Calculated properties

Hg4Cd2SeTe5 (space group Cm) / M06-SX / theoretical direct gap Eg,dir: 0.416 eV
ZrPd2PtSi4 (space group Pm) / DFT-r2SCAN / average DOS within approximately ±0.2 eV of the Fermi level: 0.379 states/eV per atom
CaZrTeO6 (space group P312) / DFT-PBEsol / theoretical direct gap Eg,dir: 2.892 eV
MoCr2C (space group Cmcm) / TM (remark: doubtful: it includes the strain energy of another functional's geometry) / formation energy from the elements: -0.1 eV atom⁻¹
Co5Pd (space group P-3m1) / LAK / average DOS within approximately ±0.2 eV of the Fermi level: 0.702 states/eV per atom / spin polarization P close to the Fermi level: -64.82 % / maximum local spin moment: 2.045 μ_B
ordered Ga0.25Al0.75P (space group Pmm2), +1.5% equibiaxial strain in (100) / DFT-PBEsol / cell volume per atom: 21 Å^3/atom
TiWNiSi3 (space group Amm2) / DFT (LDA) (remark: doubtful: it includes the strain energy of another functional's geometry) / formation energy from the elements: -0.4 eV atom⁻¹
Fe2Pt (space group P-3m1), at 10 GPa / r²SCAN-L / theoretical energy gap: 0.0 eV
ordered Zr0.5Ti1.5Si (space group Fmm2) / PET-OMat-S (machine-learned potential) (remark: without LO-TO splitting) / ω_max(Γ): 402 1/cm
Sn3Ge3Se5Te (space group P4mm), biaxially strained by +1.6% in the (001) plane, cell otherwise fixed / SOGGA11 / E(ε) − E(0): 6.820 meV/atom / average in-plane normal stress (+ tensile, − compressive): 3.018 GPa
Rb2TlBr3 (space group Immm) / HSE06+BSE / binding energy of the lowest zero-momentum exciton: 1.014 eV / EX (lowest bright state): 3.595 eV / index of refraction n at a wavelength of 589 nm accounting for electron-hole attraction: 2.096
Sc2MoO6 (space group I-42m) / DFT-r2SCAN / theoretical direct gap Eg,dir: 3.716 eV
MgSc3Cu2 (space group P4/mmm) / PET-OMat-S (machine-learned potential) / Voigt–Reuss–Hill shear modulus: 27.33 GPa / Hill Young's modulus EH: 70.97 GPa / C11: 104.9 GPa / C12: 47.08 GPa / C13: 52.63 GPa / C33: 54.35 GPa
Cu3AsS4 (space group P-43m) / AM05 / average DOS within approximately ±0.2 eV of the Fermi level: 0.290 states/eV per atom
Hf4AlC3 (space group P63/mmc) / DFT-PBEsol / average DOS within approximately ±0.4 eV of the Fermi level: 0.227 states/eV per atom
NbSnAs (space group P4/nmm) / SevenNet-l3i5 (machine-learned potential) (remark: without LO-TO splitting) / ω_max(Γ): 241 1/cm
LiVPO5 (space group C2/m) / DFT-r2SCAN / volumetric mass density: 2.679 g/cm^3 / average nearest-neighbour interatomic distance: 1.639 Å / lattice parameter along the a axis: 14.53 Å / cell parameter along the b axis: 5.827 Å / unit-cell parameter c: 5.041 Å / lattice angle β of the conventional cell: 101.2 °
ZrCuF6 (space group Fm-3m), on the lattice of ZrAuF6 / MVS / magnetic moment per atom: 0.1 μB/atom
SnCd4SeTe4 (space group I4/mmm) / PET-MAD-S 1.6 (machine-learned potential) / min. optical phonon freq. at Γ (imag. as negative): -57.72 1/cm
V4CrMn (space group P4/mmm), +1.2% equibiaxial strain in (100) / PBEsol+DMFT / maximum dynamically screened moment of a d shell in the paramagnetic state: 0.222 μ_B / largest equal-time local magnetic moment of any d shell: 1.942 μ_B / m*/m_band: 1.262
HgMgSeTe (space group Pmn21) / DFT-HSE06 / theoretical direct gap Eg,dir: 1.109 eV
In2B2PSb3 (space group P-4m2) / DFT-PBEsol (remark: without LO-TO splitting) / ω_max(Γ): 528 1/cm
MnIrO4 (space group P21) / rVV10 / volumetric mass density: 7.385 g/cm^3 / average nearest-neighbour interatomic distance: 1.958 Å / lattice parameter along the a axis: 3.042 Å / cell parameter along the b axis: 8.789 Å / unit-cell parameter c: 5.234 Å / lattice angle β of the conventional cell: 90.33 °
C6H14N8NiO2 (space group P21/c) / SCAN / conduction-band effective mass: 1.61 m_0